Calculated properties

| Formula | Space group | Method | Result |
|---|---|---|---|
| 6H-BaO₃Tc | #194 | r²SCAN | calculated dE_g/d ln V 3.81 eV; band gap pressure coefficient -27.1 meV per GPa; calculated direct-gap volume deformation potential aV 2.41 eV; magnetic moment enhancement for a volume increase of 1% 1.08 % |
| Ga₂GeSe | #122 | r²SCAN | calculated dE_g/d ln V -6.49 eV; band gap pressure coefficient 108.7 meV per GPa; calculated direct-gap volume deformation potential aV -6.49 eV |